Simulation summary

Q: What does r²SCAN give for α-Na2PtO3 (C2/c)?
A: The mass density is 7.16 g/cc, the energy above the lowest-energy combination of other phases is 6 meV per atom and the cohesion energy is 4.06 eV/atom.

Task: estimate the r²SCAN result for Fe9Sn (P-1).
Answer: mass density 8.22 g/cc, energy above the lowest-energy combination of other phases 22 meV per atom, cohesion energy 4.50 eV/atom and electronic DOS g(EF) 0.52 per eV per atom

Q: What does r²SCAN give for GaAl2BN4 (Pmn21)?
A: The mass density is 4.23 g/cc, the energy above the lowest-energy combination of other phases is 153 meV per atom and the cohesion energy is 5.59 eV/atom.

Q: What does r²SCAN+rVV10 give for Pb2TiO5 (Pc)?
A: The mass density is 8.58 g/cc, the energy above the lowest-energy combination of other phases is 34 meV per atom, the cohesion energy is 5.15 eV/atom and the electronic DOS g(EF) is 0.05 per eV per atom.

Q: What does r²SCAN give for Na2BaO2 (I-42d)?
A: The mass density is 3.66 g/cc, the energy above the lowest-energy combination of other phases is 207 meV per atom and the cohesion energy is 3.69 eV/atom.

Task: estimate the r²SCAN result for ZrAuTl (F-43m).
Answer: mass density 11.83 g/cc, energy above the lowest-energy combination of other phases 42 meV per atom and cohesion energy 4.09 eV/atom

Task: estimate the r²SCAN+rVV10 result for La2PdS5 (Pnma).
Answer: mass density 5.05 g/cc, energy above the lowest-energy combination of other phases 179 meV per atom and cohesion energy 5.11 eV/atom

Task: estimate the r²SCAN result for MnP-type VAs (Pnma) (no spin).
Answer: mass density 6.90 g/cc, cohesion energy 4.34 eV/atom and electronic DOS g(EF) 0.407 per eV per atom
Measurements on VAs (Pnma) find a density of 6.28 g/cm³.

Task: estimate the r²SCAN result for Mn4Co4Ge7 (I4/mmm).
Answer: mass density 7.82 g/cc, cohesion energy 4.02 eV/atom and electronic DOS g(EF) 0.385 per eV per atom

Task: estimate the r²SCAN+rVV10 result for ZrSeF2 (P4/nmm).
Answer: mass density 5.46 g/cc, energy above the lowest-energy combination of other phases 83 meV per atom and cohesion energy 5.67 eV/atom

Task: estimate the r²SCAN+rVV10 result for SrAs2O6 (P-31m).
Answer: mass density 4.99 g/cc, energy above the lowest-energy combination of other phases -97 meV per atom and cohesion energy 4.79 eV/atom

Task: estimate the r²SCAN result for In2MoO3 (P3).
Answer: mass density 5.76 g/cc, energy above the lowest-energy combination of other phases 115 meV per atom, cohesion energy 4.62 eV/atom and electronic DOS g(EF) 0.06 per eV per atom